Q: What does r2SCAN+rVV10 give for orthorhombic PtTe₂ in Pnma?
A: The width of the hyperbolic frequency range is 0.00 eV and the mean imaginary part of the interband dielectric function from 800 to 2500 nm is 38.

Task: estimate the r2SCAN result for tetragonal ScMg₅ in P4/mmm.
Answer: number of electrons in occupied 3d states per Sc atom 2.2 and occupied Sc 3d band center relative to the Fermi level -0.88 eV

Task: estimate the r2SCAN result for MnRhIrAl in F-43m.
Answer: E_form -0.80 eV atom⁻¹

Task: estimate the r2SCAN+rVV10 result for C17H14ClNO in P21.
Answer: hull distance 257 meV per atom, atomization energy per atom 5.12 eV atom⁻¹ and density 1.34 g/cm^3

Q: What does HSE06 give for trigonal Cs₃Li₂YBr₉ in P-3m1?
A: The calculated band-gap energy is 0.00 eV.

Task: estimate the r2SCAN result for ZrRuGe2 in Pbam.
Answer: average net Bader charge per Zr atom 1.54 e, average net Bader charge per Ru atom -0.65 e and average net Bader charge per Ge atom -0.44 e

Task: estimate the r2SCAN result for tetragonal Ba₂AgZn₃Ga₄ in P-4m2.
Answer: Ag–Ga nearest-neighbor distance 2.65 angstrom, Zn–Ga nearest-neighbor distance 2.65 angstrom and Ba–Zn nearest-neighbor distance 3.48 angstrom

Q: What does r2SCAN give for LaYRh in P21/c?
A: The rigidity modulus is 17.7 GPa, the Young's modulus E is 48.0 GPa, the Poisson's coefficient ν is 0.36, the density is 6.03 g/cm^3, the inverse volume compressibility is 55.3 GPa and the universal anisotropy index (5G_V/G_R + K_V/K_R − 6) is 0.21.

Q: What does r2SCAN give for cubic La₂₁Mn₈C₁₂Bi₇ in Fm-3m?
A: The largest local spin moment inside an integration sphere is 2.56 μB and the energy difference E_non-AM − E_AM between the most stable non-altermagnetic and altermagnetic orders is -39 meV per magnetic atom.

Task: estimate the r2SCAN result for Sr3ScNb2O9 in P-3m1.
Answer: E_form -3.29 eV atom⁻¹

Q: What does r2SCAN give for SrCo2AsN in Cmcm?
A: The normalized volume derivative of the magnetic moment, (V/M)(dM/dV) is 1.68 and the inverse volume compressibility is 93.4 GPa.

Task: estimate the HSE06 result for cubic NaEuIrH₆ in F-43m.
Answer: calculated direct gap E_g^dir 1.89 eV

Task: estimate the r2SCAN result for Sc4Pd2CuIn in R-3m.
Answer: volume-normalised absorption cross-section of a small spherical particle in water over 400–700 nm 23 μm²/μm³ and volume-normalised absorption cross-section of a small spherical particle in water over 700–1350 nm 10 μm²/μm³

Task: estimate the r2SCAN result for orthorhombic YPd₆Au₅ in Cmmm.
Answer: ε_2^inter(0.5 eV) 80, ε_2^inter(0.75 eV) 35, ε_2^inter(1 eV) 26, ε_2^inter(1.25 eV) 25, ε_2^inter(1.5 eV) 23 and ε_2^inter(2 eV) 20

Task: estimate the r2SCAN + SOC result for PtHI in Ama2.
Answer: valence-band spin-splitting energy 340 meV and conduction-electron spin splitting 210 meV

Q: What does r2SCAN+rVV10 give for monoclinic Hf₄PTe₅ in C2/m?
A: The Hf–P nearest-neighbor distance is 2.52 angstrom and the Hf–Te nearest-neighbor distance is 2.84 angstrom.

Task: estimate the r2SCAN+rVV10 result for SrHg2Cl6 in C2/m.
Answer: intralayer electron effective mass 0.43 m_0, density-of-states mass of conduction electrons 0.50 m_0, effective density of states in the conduction band at 300 K 8.9e+18 per cm³, ΔE to next CB 0.52 eV, hole effective mass 1.4 m_0 and in-plane hole effective mass 0.99 m_0

Task: estimate the r2SCAN result for trigonal YAg₂InO₄ in P-3m1.
Answer: magnitude of C_Q(In) 183 MHz and highest NQR transition frequency for In 30.4 MHz

Q: What does r2SCAN give for orthorhombic GaOCl in Pmmn?
A: The non-SOC r2SCAN band gap is 4.55 eV.

Task: estimate the r2SCAN result for cubic Hf₆Pd₇Al₁₆ in Fm-3m.
Answer: Hf 5d projected DOS at the Fermi level (states/eV per Hf atom) 0.44, Pd 4d projected DOS at the Fermi level (states/eV per Pd atom) 0.073 and Al 3p projected DOS at the Fermi level (states/eV per Al atom) 0.15

Q: What does r2SCAN+rVV10 give for orthorhombic Rb₄As₃ in Cmcm?
A: The hole mass parallel to the c-axis is 1.3 m_0, the b-axis hole mass m_h,b is 5.3 m_0 and the hole eff. mass (a direction) is 9.5 m_0.

Task: estimate the HSE06 result for monoclinic SrAgGe₂O₆ in C2/c.
Answer: calculated direct gap E_g^dir 2.01 eV

Q: What does r2SCAN give for tetragonal Rb₂AlHF₄ in P4/mmm?
A: The Al–F nearest-neighbor distance is 1.80 angstrom, the Al–H nearest-neighbor distance is 1.81 angstrom and the Rb–F nearest-neighbor distance is 2.89 angstrom.

Task: estimate the r2SCAN+rVV10 result for SrLaAgTeSe2 in Cmcm.
Answer: average net Bader charge per Ag atom 0.02 e, average net Bader charge per Sr atom 1.53 e, average net Bader charge per La atom 1.80 e, average net Bader charge per Te atom -1.00 e and average net Bader charge per Se atom -1.18 e

Q: What does r2SCAN give for rhombohedral SrPdPt₂Ga₄ in R-3m?
A: The ρλ along the worst axis is 56.5 ×10⁻¹⁶ Ω m².

Q: What does r2SCAN+rVV10 give for C13H22O2 in Cc?
A: The average net Bader charge per C atom is 0.07 e, the average net Bader charge per H atom is 0.07 e and the average net Bader charge per O atom is -1.21 e.

Task: estimate the r2SCAN result for tetragonal YAg₄Al₂ in I4/mmm.
Answer: width of the hyperbolic frequency range 0.00 eV and mean imaginary part of the interband dielectric function from 800 to 2500 nm 35

Q: What does r2SCAN give for hexagonal Sr₂Ca₆La in P-6m2?
A: The nearest-neighbour Ca–Ca distance is 3.72 angstrom, the Ca–La nearest-neighbor distance is 3.90 angstrom and the nearest-neighbour Sr–Sr distance is 3.98 angstrom.

Task: estimate the r2SCAN result for TlTm2CuS4 in Cmcm.
Answer: E_form -1.69 eV atom⁻¹

Q: What does r2SCAN give for monoclinic Sc₂Ti₃Ga₄ in P2₁/c?
A: The incompressibility is 104 GPa.

Q: What does r2SCAN give for cubic SrMg₃Cu in Pm-3m?
A: The μ_0M is 0.060 T and the spin polarization at the Fermi level is 36 %.

Task: estimate the r2SCAN result for tetragonal LaNiPtGa₂ in P4/nmm.
Answer: Drude plasma frequency 3.90 eV, Fermi velocity v_F (rms) 4.28 ×10⁵ m/s, ρ_0λ product 14.8 ×10⁻¹⁶ Ω m², lowest plasma frequency ω_p 2.57 eV, max. plasma freq. 4.42 eV and best-axis ρλ 11.6 ×10⁻¹⁶ Ω m²